Relaxed structures from a DFT study of these cases:
- C on Si's site with added H near the interface of nitrided SiO2 on the polar faces of 4H-SiC
- C on Si's site near the interface of nitrided SiO2 on the polar faces of 4H-SiC

They can include metastable forms and reference structures, such as a clean host or a free molecule. Learned potentials proposed many of the starting structures, and made any amorphous part.

A periodic cell (C84H4N13O62Si121, charge -3), relaxed in r2SCAN:
284
Lattice="11.0972 0 0 -0.4268 11.089 0 -0.4669 -0.38 26.8402" pbc="T T T"
C 7.985 0.694 0.542
C 2.014 2.056 0.725
C 3.286 7.284 0.703
C 0.204 7.944 0.695
C 10.12 2.943 0.803
C 6.336 6.516 0.766
N 4.996 1.386 0.912
C 1.214 5.051 0.866
N 8.364 8.791 0.89
N 5.395 9.558 0.853
N 2.445 10.247 0.94
N 10.539 10.966 0.901
N 7.08 3.606 0.966
N 4.185 4.287 0.975
N 9.248 5.821 0.998
Si 9.718 1.145 1.315
Si 5.021 7.854 1.286
Si 1.993 8.545 1.34
Si 10.039 9.285 1.304
Si 7.084 10.02 1.262
Si 1.569 0.319 1.379
Si 6.683 1.887 1.366
Si 3.751 2.587 1.368
Si 0.751 3.332 1.432
Si 8.769 4.124 1.445
Si 5.838 4.779 1.444
Si 2.937 5.519 1.439
Si 8.048 7.08 1.411
Si 4.148 10.762 1.376
Si -0.16 6.241 1.479
C 9.678 1.131 3.218
C 6.705 1.862 3.25
C 4.99 7.776 3.204
C 1.991 8.497 3.233
C 10.124 9.234 3.209
C 7.128 10.032 3.188
C 1.577 0.38 3.255
C 3.709 2.592 3.26
C 0.743 3.333 3.298
C 8.828 4.088 3.306
C 5.852 4.832 3.304
C 2.877 5.565 3.302
C -0.125 6.289 3.325
C 7.971 7.055 3.279
C 4.143 10.735 3.256
Si 8.843 10.482 3.849
Si 6.278 0.145 3.862
Si 3.289 0.868 3.887
Si 0.299 1.597 3.885
Si 8.404 2.356 3.876
Si 5.428 3.093 3.901
Si 2.456 3.829 3.916
Si 10.541 4.565 3.917
Si 7.558 5.329 3.919
Si 4.583 6.063 3.906
Si 1.587 6.788 3.898
Si 9.683 7.538 3.903
Si 6.707 8.3 3.861
Si 3.708 9.013 3.86
Si 0.722 9.741 3.871
C 6.293 0.14 5.776
C 3.305 0.876 5.786
C 0.314 1.61 5.779
C 8.426 2.353 5.78
C 5.444 3.097 5.793
C 2.459 3.836 5.801
C 10.56 4.568 5.802
C 7.567 5.326 5.806
C 4.59 6.067 5.799
C 1.599 6.791 5.797
C 9.698 7.537 5.793
C 6.707 8.285 5.773
C 3.725 9.005 5.773
C 0.74 9.736 5.771
C 8.851 10.483 5.755
Si 1.593 0.372 6.393
Si 9.702 1.114 6.389
Si 6.721 1.862 6.41
Si 3.738 2.603 6.413
Si 0.746 3.336 6.407
Si 8.843 4.085 6.403
Si 5.861 4.828 6.424
Si 2.885 5.566 6.417
Si -0.118 6.303 6.406
Si 7.988 7.053 6.418
Si 5.007 7.788 6.419
Si 2.019 8.514 6.415
Si 10.128 9.261 6.407
Si 7.143 10.001 6.402
Si 4.158 10.733 6.404
C 1.593 0.369 8.273
C 9.694 1.113 8.271
C 6.713 1.87 8.308
C 3.739 2.609 8.295
C 0.742 3.342 8.293
C 8.833 4.095 8.283
C 5.852 4.83 8.322
C 2.882 5.568 8.303
C -0.127 6.31 8.286
C 7.986 7.05 8.316
C 5 7.785 8.319
C 2.015 8.515 8.313
C 10.127 9.264 8.3
C 7.137 10.001 8.302
C 4.155 10.733 8.302
Si -0.111 -0.098 8.925
Si 7.993 0.635 8.934
Si 5.004 1.372 8.938
Si 2.038 2.081 8.896
Si 10.101 2.845 8.871
Si 7.136 3.6 8.938
Si 1.167 5.097 8.9
Si 9.273 5.813 8.935
Si 0.3 8.026 8.944
Si 8.423 8.779 8.942
Si 2.445 10.24 8.941
Si 4.145 4.333 8.957
Si 6.278 6.557 8.956
Si 3.293 7.289 8.968
Si 5.432 9.504 8.951
C 2.039 2.054 10.747
C 10.091 2.849 10.725
C -0.121 -0.079 10.814
C 7.991 0.643 10.833
C 4.997 1.376 10.839
C 7.139 3.609 10.838
C 1.164 5.106 10.768
C 9.273 5.812 10.843
C 0.282 8.014 10.839
C 8.433 8.791 10.83
C 2.457 10.234 10.831
C 4.141 4.335 10.876
C 6.278 6.561 10.864
C 3.275 7.288 10.87
C 5.431 9.495 10.86
Si 0.747 3.323 11.164
Si 9.715 1.153 11.43
Si 6.704 1.88 11.441
Si 8.871 4.074 11.442
Si 8.005 7.075 11.448
Si 1.581 0.312 11.521
Si 3.684 2.592 11.463
Si 5.862 4.834 11.484
Si 2.838 5.567 11.499
Si -0.114 6.289 11.49
Si 4.972 7.77 11.506
Si 1.952 8.547 11.499
Si 10.174 9.305 11.484
Si 7.147 10.004 11.457
Si 4.147 10.731 11.458
C 0.75 3.306 12.896
C 9.736 1.183 13.337
C 6.691 1.892 13.318
C 8.033 7.106 13.328
C 0.737 9.801 13.26
C 3.664 2.599 13.384
C 8.907 4.062 13.367
C 5.9 4.848 13.409
C 1.853 8.623 13.378
C 10.288 9.369 13.382
C 7.171 10.015 13.358
C 4.157 10.718 13.36
C 1.576 0.278 13.456
C 2.807 5.554 13.451
C -0.125 6.261 13.456
C 4.933 7.755 13.45
Si 6.285 0.158 13.938
Si 0.382 1.786 13.906
Si 8.418 2.366 13.925
Si 2.212 3.753 13.915
Si -0.363 4.376 13.911
Si 7.676 5.357 13.92
Si 3.304 0.845 13.998
Si 5.414 3.125 13.983
Si 9.753 7.651 13.982
Si 6.701 8.289 13.983
Si 3.608 9.028 13.954
Si 8.906 10.555 13.957
Si 4.538 5.986 14.066
Si 1.535 6.822 14.094
C 0.739 3.298 15.215
O 7.945 5.465 15.547
H 6.721 8.278 15.468
O 3.647 0.942 15.639
O 8.395 2.197 15.576
O 3.434 9.004 15.598
O 8.616 10.753 15.608
N 6.329 0.398 15.694
O 4.539 5.678 15.719
N 9.569 7.778 15.723
N 5.375 3.092 15.756
H 0.832 10.346 15.845
N 1.575 6.841 15.906
Si 7.952 0.749 16.188
Si 5.072 1.444 16.277
H 0.722 3.283 16.306
Si 8.999 6.312 16.429
Si 2.158 8.425 16.41
N 0.785 9.486 16.371
Si 4.997 4.477 16.727
O 10.345 5.405 16.73
Si 10.44 8.728 16.884
Si 0.593 6.22 17.213
O 6.1 5.149 17.734
O 7.939 0.849 17.778
O 3.901 3.897 17.831
O 8.219 6.745 17.756
O 4.938 1.494 17.906
O -0.029 7.585 17.873
O 2.739 8.206 17.903
O 9.571 9.547 17.993
Si 6.871 6.326 18.519
O 1.16 5.585 18.634
Si 3.986 2.541 18.726
O 5.961 7.66 18.704
O 0.301 0.513 18.774
O 2.517 1.884 18.889
Si 7.624 0.409 19.285
O 2.102 10.315 19.343
Si 9.965 10.427 19.281
Si 2.527 8.754 19.393
O 6.075 10.316 19.352
Si 1.743 0.63 19.508
Si 5.574 8.815 19.773
O 9.029 -0.097 19.876
O 7.425 5.791 19.936
Si 0.679 6.328 20.036
O 7.335 1.763 20.118
O 10.133 6.181 20.143
O 1.463 7.774 20.143
O 3.991 8.76 20.082
O 4.555 2.763 20.216
O -0.413 9.77 20.615
Si 8.785 5.508 20.768
O 8.889 3.878 20.889
O 1.441 0.808 21.107
O 6.295 8.412 21.155
Si 7.856 2.706 21.343
O 1.169 5.595 21.405
Si 5.072 2.598 21.736
Si 0.207 10.674 21.839
O 6.483 3.392 21.888
O 5.42 1.066 22.151
O 8.542 6.141 22.223
O 7.647 10.373 22.18
O 8.572 1.815 22.49
Si 6.629 9.18 22.525
O 3.924 3.099 22.738
O 10.537 0.128 22.757
O 1.25 9.911 22.811
Si 8.969 0.332 23.015
Si 1.258 5.765 23.01
O 5.315 9.804 23.216
O 2.303 6.918 23.436
Si 5.287 0.227 23.536
Si 7.712 6.58 23.521
O 7.314 8.135 23.501
O 1.802 4.365 23.577
O 6.384 5.669 23.667
O -0.138 6.117 23.725
O 3.724 0.21 23.866
Si 3.155 3.641 24.05
Si 2.035 10.354 24.174
O 8.632 0.001 24.572
O 4.565 7.288 24.616
O 6.162 0.851 24.757
O 4.191 4.651 24.762
Si 5.277 5.843 24.829
O 8.62 6.494 24.825
Si 2.975 7.504 24.783
O 2.579 9.046 24.914
O 1.501 0.122 25.127
O 2.629 2.504 25.059
Si 10.118 6.03 25.119
O -0.068 2.128 25.197
O 8.274 2.356 25.333
O 9.992 4.442 25.439
Si 7.614 0.853 25.541
Si 1.403 1.639 25.71
Si 9.735 2.893 25.842
O 2.531 6.688 26.11
O -0.293 7.139 26.11
O 6.099 5.881 26.2
H 0.798 4.679 26.617

A periodic cell (C84H4N13O62Si121, charge -2, net moment 1 μB), relaxed in r2SCAN:
284
Lattice="11.0972 0 0 -0.4268 11.089 0 -0.4669 -0.38 26.8402" pbc="T T T"
C 7.985 0.701 0.545
C 2.017 2.061 0.726
C 3.284 7.289 0.702
C 0.204 7.949 0.691
C 10.122 2.946 0.804
C 6.337 6.52 0.763
N 4.998 1.388 0.918
C 1.214 5.058 0.869
N 8.367 8.794 0.892
N 5.398 9.566 0.862
N 2.447 10.253 0.944
N 10.541 10.972 0.903
N 7.085 3.611 0.971
N 4.187 4.291 0.977
N 9.249 5.827 1.002
Si 9.722 1.145 1.314
Si 5.022 7.858 1.285
Si 1.992 8.553 1.337
Si 10.042 9.291 1.303
Si 7.091 10.022 1.263
Si 1.571 0.324 1.376
Si 6.681 1.897 1.361
Si 3.753 2.592 1.368
Si 0.755 3.337 1.433
Si 8.771 4.134 1.441
Si 5.839 4.783 1.443
Si 2.939 5.522 1.438
Si 8.048 7.082 1.409
Si 4.144 10.766 1.373
Si -0.16 6.249 1.475
C 9.679 1.138 3.218
C 6.705 1.865 3.249
C 4.991 7.781 3.203
C 1.991 8.502 3.233
C 10.124 9.242 3.212
C 7.127 10.037 3.189
C 1.575 0.385 3.257
C 3.71 2.597 3.261
C 0.742 3.339 3.299
C 8.828 4.094 3.304
C 5.852 4.836 3.305
C 2.878 5.57 3.302
C -0.124 6.295 3.323
C 7.974 7.061 3.28
C 4.141 10.74 3.255
Si 8.839 10.489 3.849
Si 6.274 0.149 3.87
Si 3.286 0.874 3.891
Si 0.298 1.606 3.887
Si 8.403 2.362 3.883
Si 5.426 3.098 3.901
Si 2.454 3.834 3.917
Si 10.542 4.571 3.92
Si 7.555 5.335 3.92
Si 4.582 6.069 3.907
Si 1.587 6.794 3.905
Si 9.684 7.545 3.906
Si 6.703 8.305 3.862
Si 3.707 9.016 3.865
Si 0.721 9.745 3.874
C 6.28 0.146 5.78
C 3.296 0.881 5.788
C 0.304 1.616 5.78
C 8.415 2.361 5.782
C 5.436 3.103 5.791
C 2.451 3.842 5.799
C 10.551 4.579 5.802
C 7.559 5.334 5.804
C 4.584 6.073 5.796
C 1.591 6.798 5.799
C 9.691 7.545 5.794
C 6.7 8.292 5.772
C 3.716 9.011 5.775
C 0.732 9.742 5.774
C 8.841 10.489 5.757
Si 1.586 0.378 6.397
Si 9.692 1.121 6.391
Si 6.71 1.869 6.413
Si 3.732 2.608 6.411
Si 0.738 3.346 6.407
Si 8.835 4.094 6.405
Si 5.855 4.835 6.424
Si 2.879 5.571 6.417
Si -0.124 6.314 6.412
Si 7.982 7.059 6.419
Si 5 7.793 6.42
Si 2.013 8.52 6.424
Si 10.121 9.266 6.411
Si 7.131 10.008 6.405
Si 4.146 10.737 6.412
C 1.586 0.376 8.277
C 9.687 1.122 8.27
C 6.705 1.875 8.307
C 3.736 2.614 8.29
C 0.735 3.354 8.287
C 8.828 4.104 8.28
C 5.85 4.835 8.317
C 2.882 5.571 8.295
C -0.129 6.324 8.291
C 7.985 7.058 8.314
C 5 7.788 8.313
C 2.012 8.519 8.322
C 10.122 9.273 8.304
C 7.127 10.008 8.302
C 4.141 10.735 8.312
Si -0.12 -0.088 8.924
Si 7.984 0.642 8.933
Si 4.995 1.374 8.941
Si 2.033 2.096 8.88
Si 10.094 2.855 8.866
Si 7.132 3.606 8.938
Si 1.168 5.113 8.897
Si 9.273 5.822 8.938
Si 8.414 8.787 8.94
Si 4.145 4.337 8.956
Si 6.278 6.561 8.957
Si 3.297 7.287 8.967
Si 0.299 8.038 8.963
Si 5.421 9.505 8.955
Si 2.43 10.241 8.963
C 2.036 2.092 10.732
C 10.083 2.86 10.715
C -0.124 -0.066 10.817
C 7.98 0.651 10.83
C 4.985 1.371 10.837
C 7.138 3.611 10.834
C 1.17 5.13 10.758
C 9.278 5.823 10.841
C 8.414 8.803 10.829
C 4.148 4.333 10.869
C 6.29 6.561 10.859
C 3.292 7.277 10.858
C 0.282 8.043 10.871
C 5.414 9.495 10.858
C 2.416 10.237 10.871
Si 0.732 3.359 11.151
Si 9.698 1.17 11.431
Si 6.69 1.885 11.442
Si 8.866 4.088 11.441
Si 1.575 0.409 11.474
Si 3.69 2.599 11.463
Si 5.867 4.836 11.488
Si 2.852 5.558 11.511
Si -0.112 6.307 11.505
Si 8.011 7.079 11.454
Si 4.987 7.761 11.519
Si 1.989 8.5 11.548
Si 10.123 9.316 11.468
Si 7.119 10.016 11.461
Si 4.126 10.727 11.475
C 0.726 3.362 12.876
C 9.692 1.223 13.331
C 6.664 1.895 13.313
C 8.069 7.127 13.325
C 1.463 0.375 13.447
C 3.646 2.567 13.373
C 8.9 4.083 13.362
C 5.912 4.841 13.406
C 2.061 8.377 13.359
C 10.204 9.475 13.387
C 7.116 10.035 13.351
C 4.118 10.694 13.366
C 2.838 5.479 13.46
C -0.105 6.282 13.458
C 5.007 7.73 13.452
C 0.479 10.072 13.58
Si 6.235 0.162 13.942
Si 0.32 1.874 13.88
Si 8.38 2.397 13.928
Si 2.209 3.731 13.898
Si -0.37 4.421 13.905
Si 7.684 5.38 13.921
Si 3.266 0.824 13.995
Si 5.394 3.123 13.983
Si 9.787 7.684 13.983
Si 6.73 8.289 13.987
Si 3.656 8.954 13.958
Si 8.811 10.608 13.951
Si 4.559 5.973 14.065
Si 1.598 6.765 14.086
C 0.72 3.315 15.196
O 7.959 5.493 15.54
H 6.764 8.294 15.471
O 3.594 0.938 15.634
O 8.35 2.226 15.575
O 3.492 8.951 15.605
O 8.564 10.787 15.598
N 6.285 0.411 15.692
N 5.332 3.091 15.75
O 4.557 5.685 15.718
N 9.601 7.805 15.718
N 1.606 6.81 15.903
H 0.892 10.319 15.871
Si 7.903 0.778 16.192
Si 5.021 1.446 16.276
H 0.698 3.28 16.285
Si 9.018 6.336 16.424
Si 2.202 8.392 16.407
N 0.841 9.473 16.417
Si 4.995 4.483 16.733
O 10.356 5.411 16.706
Si -0.613 8.726 16.898
Si 0.615 6.206 17.206
O 6.118 5.144 17.724
O 8.229 6.762 17.747
O 7.905 0.869 17.78
O 3.902 3.911 17.842
O 4.906 1.496 17.902
O -0.015 7.564 17.875
O 2.765 8.173 17.91
O 9.597 9.551 17.985
Si 6.883 6.328 18.511
O 1.167 5.565 18.63
Si 3.976 2.552 18.736
O 5.965 7.656 18.703
O 0.305 0.519 18.789
O 2.51 1.894 18.907
Si 7.616 0.408 19.287
O 2.106 10.306 19.33
Si 9.97 10.427 19.281
Si 2.536 8.744 19.388
O 6.069 10.315 19.352
Si 1.752 0.623 19.514
Si 5.575 8.81 19.771
O 9.024 -0.105 19.86
O 7.44 5.788 19.925
Si 0.689 6.32 20.029
O 7.335 1.756 20.133
O 10.145 6.173 20.144
O 1.468 7.768 20.14
O 3.994 8.757 20.091
O 4.563 2.77 20.22
O -0.418 9.766 20.619
Si 8.794 5.504 20.763
O 8.895 3.874 20.892
O 1.461 0.788 21.117
O 6.303 8.412 21.153
Si 7.861 2.706 21.349
O 1.182 5.591 21.403
Si 5.079 2.602 21.738
Si 0.211 10.664 21.842
O 6.489 3.391 21.899
O 5.417 1.067 22.156
O 8.546 6.139 22.219
O 7.651 10.378 22.181
O 8.579 1.82 22.501
Si 6.634 9.182 22.52
O 3.932 3.104 22.744
O 10.545 0.129 22.763
O 1.243 9.896 22.825
Si 8.976 0.334 23.013
Si 1.269 5.763 23.004
O 5.322 9.803 23.219
O 2.317 6.912 23.44
Si 5.284 0.223 23.534
Si 7.716 6.585 23.512
O 7.32 8.139 23.501
O 1.804 4.365 23.588
O 6.387 5.676 23.668
O -0.126 6.122 23.725
O 3.724 0.2 23.875
Si 3.162 3.645 24.051
Si 2.033 10.346 24.178
O 8.637 0.009 24.577
O 4.571 7.295 24.647
O 6.156 0.849 24.764
O 4.195 4.655 24.773
Si 5.283 5.846 24.83
O 8.623 6.496 24.821
Si 2.978 7.503 24.787
O 2.571 9.041 24.933
O 1.504 0.121 25.137
O 2.639 2.508 25.069
Si 10.122 6.037 25.108
O -0.063 2.137 25.207
O 8.271 2.363 25.342
Si 7.611 0.858 25.529
O 9.995 4.451 25.451
Si 1.411 1.641 25.704
Si 9.735 2.9 25.836
O 2.53 6.685 26.117
O -0.294 7.144 26.112
O 6.11 5.875 26.204
H 0.797 4.685 26.62

A periodic cell (C84H4N13O62Si121, charge -2, net moment 1 μB), relaxed in r2SCAN:
284
Lattice="11.0972 0 0 -0.4268 11.089 0 -0.4669 -0.38 26.8402" pbc="T T T"
C 7.987 0.697 0.544
C 2.019 2.056 0.725
C 3.286 7.285 0.701
C 0.206 7.944 0.691
C 10.123 2.942 0.803
C 6.337 6.515 0.763
N 4.999 1.385 0.915
C 1.216 5.053 0.867
N 8.369 8.789 0.89
N 5.4 9.56 0.859
N 2.449 10.248 0.942
N 10.543 10.967 0.9
N 7.087 3.606 0.97
N 4.189 4.287 0.975
N 9.25 5.823 1.001
Si 9.724 1.139 1.312
Si 5.024 7.853 1.285
Si 1.994 8.548 1.336
Si 10.043 9.286 1.301
Si 7.092 10.017 1.262
Si 1.573 0.319 1.374
Si 6.681 1.891 1.361
Si 3.754 2.588 1.366
Si 0.757 3.332 1.433
Si 8.772 4.13 1.441
Si 5.841 4.778 1.443
Si 2.941 5.517 1.437
Si 8.048 7.078 1.407
Si 4.148 10.761 1.371
Si -0.159 6.244 1.474
C 9.681 1.132 3.216
C 6.707 1.861 3.247
C 4.993 7.776 3.202
C 1.993 8.496 3.231
C 10.126 9.236 3.209
C 7.129 10.03 3.188
C 1.577 0.38 3.254
C 3.712 2.592 3.26
C 0.745 3.334 3.297
C 8.83 4.089 3.303
C 5.853 4.831 3.305
C 2.88 5.564 3.301
C -0.123 6.289 3.321
C 7.975 7.055 3.279
C 4.143 10.735 3.253
Si 8.84 10.483 3.847
Si 6.278 0.144 3.866
Si 3.289 0.869 3.889
Si 0.3 1.601 3.885
Si 8.405 2.357 3.882
Si 5.429 3.093 3.902
Si 2.456 3.829 3.917
Si 10.544 4.564 3.919
Si 7.556 5.328 3.92
Si 4.583 6.064 3.907
Si 1.589 6.788 3.903
Si 9.686 7.539 3.904
Si 6.705 8.3 3.862
Si 3.709 9.011 3.862
Si 0.723 9.74 3.871
C 6.286 0.142 5.776
C 3.299 0.877 5.785
C 0.307 1.61 5.777
C 8.418 2.354 5.781
C 5.438 3.098 5.792
C 2.453 3.837 5.8
C 10.554 4.57 5.801
C 7.561 5.327 5.805
C 4.585 6.068 5.798
C 1.593 6.792 5.796
C 9.693 7.538 5.792
C 6.701 8.286 5.772
C 3.719 9.006 5.772
C 0.734 9.737 5.769
C 8.843 10.483 5.753
Si 1.588 0.372 6.393
Si 9.695 1.115 6.389
Si 6.714 1.863 6.413
Si 3.733 2.603 6.413
Si 0.74 3.337 6.408
Si 8.838 4.087 6.405
Si 5.856 4.829 6.425
Si 2.88 5.567 6.418
Si -0.123 6.304 6.407
Si 7.983 7.053 6.419
Si 5.001 7.789 6.421
Si 2.014 8.515 6.417
Si 10.123 9.261 6.406
Si 7.136 10.003 6.404
Si 4.152 10.734 6.406
C 1.591 0.369 8.27
C 9.692 1.113 8.267
C 6.711 1.87 8.307
C 3.737 2.609 8.292
C 0.739 3.342 8.289
C 8.83 4.096 8.282
C 5.849 4.83 8.319
C 2.88 5.568 8.3
C -0.129 6.311 8.284
C 7.984 7.051 8.314
C 4.997 7.785 8.316
C 2.012 8.516 8.312
C 10.124 9.265 8.296
C 7.134 10.002 8.3
C 4.152 10.734 8.301
Si -0.113 -0.098 8.925
Si 7.992 0.636 8.933
Si 5.001 1.372 8.939
Si 2.037 2.08 8.894
Si 10.098 2.845 8.868
Si 7.134 3.601 8.938
Si 1.165 5.098 8.897
Si 9.271 5.814 8.935
Si 0.298 8.026 8.944
Si 8.421 8.78 8.943
Si 2.443 10.242 8.942
Si 4.143 4.333 8.957
Si 6.276 6.558 8.957
Si 3.29 7.288 8.967
Si 5.43 9.503 8.951
C 2.039 2.053 10.744
C 10.089 2.848 10.72
C -0.122 -0.079 10.81
C 7.991 0.644 10.833
C 4.996 1.376 10.838
C 7.139 3.609 10.837
C 1.164 5.107 10.762
C 9.272 5.812 10.841
C 0.281 8.013 10.837
C 8.433 8.79 10.827
C 2.458 10.234 10.83
C 4.141 4.335 10.873
C 6.278 6.561 10.862
C 3.274 7.288 10.869
C 5.431 9.495 10.857
Si 0.747 3.323 11.156
Si 9.717 1.15 11.428
Si 6.702 1.881 11.441
Si 8.87 4.075 11.439
Si 8.004 7.077 11.448
Si 1.578 0.308 11.522
Si 3.683 2.594 11.461
Si 5.861 4.835 11.485
Si 2.839 5.566 11.498
Si -0.117 6.29 11.489
Si 4.972 7.769 11.507
Si 1.95 8.548 11.499
Si 10.175 9.305 11.485
Si 7.148 10.002 11.458
Si 4.147 10.731 11.458
C 0.746 3.31 12.885
C 9.735 1.184 13.334
C 6.69 1.893 13.315
C 8.03 7.106 13.326
C 0.733 9.802 13.254
C 3.662 2.601 13.383
C 8.905 4.062 13.364
C 5.899 4.849 13.407
C 2.805 5.555 13.449
C 4.931 7.756 13.448
C 1.851 8.623 13.375
C 10.285 9.369 13.38
C 7.168 10.016 13.355
C 4.155 10.72 13.357
C 1.572 0.281 13.456
C -0.127 6.261 13.455
Si 6.284 0.159 13.941
Si 0.382 1.792 13.891
Si 8.416 2.367 13.928
Si 2.207 3.753 13.904
Si -0.365 4.377 13.907
Si 7.675 5.359 13.921
Si 3.302 0.846 14.001
Si 5.414 3.127 13.985
Si 9.75 7.652 13.985
Si 6.698 8.29 13.983
Si 3.605 9.03 13.956
Si 8.903 10.555 13.956
Si 4.536 5.987 14.066
Si 1.532 6.824 14.099
C 0.735 3.295 15.205
O 7.947 5.465 15.544
H 6.718 8.279 15.467
O 3.646 0.943 15.638
O 8.395 2.197 15.576
O 3.432 9.006 15.597
O 8.617 10.756 15.604
N 6.328 0.4 15.693
O 4.533 5.674 15.714
N 9.565 7.78 15.722
N 5.373 3.092 15.754
N 1.573 6.844 15.903
H 0.844 10.377 15.911
Si 7.952 0.749 16.192
Si 5.072 1.445 16.28
H 0.717 3.278 16.296
Si 9 6.311 16.43
Si 2.159 8.427 16.414
N 0.783 9.482 16.37
Si 4.996 4.478 16.73
O 10.35 5.403 16.713
Si 10.438 8.728 16.887
Si 0.593 6.218 17.212
O 6.102 5.151 17.729
O 7.938 0.848 17.78
O 3.901 3.895 17.83
O 8.224 6.74 17.758
O 4.94 1.496 17.907
O -0.035 7.579 17.87
O 2.742 8.202 17.904
O 9.57 9.55 17.993
Si 6.874 6.325 18.522
O 1.16 5.582 18.629
Si 3.986 2.541 18.729
O 5.967 7.66 18.704
O 0.306 0.508 18.775
O 2.52 1.882 18.892
Si 7.625 0.407 19.289
O 2.106 10.311 19.342
Si 9.967 10.426 19.283
Si 2.531 8.75 19.395
O 6.078 10.315 19.356
Si 1.748 0.626 19.511
Si 5.577 8.812 19.774
O 9.032 -0.095 19.879
O 7.428 5.786 19.937
Si 0.682 6.324 20.035
O 7.336 1.762 20.122
O 10.139 6.176 20.144
O 1.465 7.77 20.141
O 3.994 8.755 20.084
O 4.559 2.767 20.217
O -0.413 9.766 20.617
Si 8.789 5.505 20.768
O 8.893 3.876 20.894
O 1.446 0.801 21.11
O 6.298 8.409 21.157
Si 7.86 2.705 21.345
O 1.177 5.59 21.404
Si 5.077 2.599 21.736
Si 0.209 10.669 21.839
O 6.487 3.39 21.894
O 5.417 1.065 22.153
O 8.547 6.143 22.223
O 7.646 10.374 22.183
O 8.575 1.816 22.496
Si 6.63 9.179 22.525
O 3.929 3.1 22.741
O 10.541 0.124 22.762
O 1.249 9.905 22.816
Si 8.973 0.331 23.012
Si 1.267 5.76 23.006
O 5.316 9.801 23.22
O 2.315 6.91 23.438
Si 5.285 0.224 23.534
Si 7.715 6.583 23.517
O 7.316 8.137 23.506
O 1.803 4.362 23.585
O 6.388 5.671 23.669
O -0.129 6.118 23.725
O 3.724 0.204 23.875
Si 3.16 3.642 24.049
Si 2.034 10.348 24.175
O 8.637 0.006 24.575
O 4.571 7.291 24.639
O 6.158 0.849 24.761
O 4.194 4.652 24.769
Si 5.282 5.843 24.829
O 8.623 6.495 24.825
Si 2.978 7.502 24.784
O 2.572 9.04 24.924
O 1.503 0.118 25.134
O 2.638 2.505 25.066
Si 10.121 6.033 25.11
O -0.062 2.134 25.205
O 8.272 2.36 25.34
O 9.995 4.447 25.449
Si 7.612 0.856 25.53
Si 1.411 1.638 25.703
Si 9.735 2.896 25.836
O 2.532 6.685 26.115
O -0.29 7.139 26.111
O 6.107 5.872 26.203
H 0.799 4.68 26.618
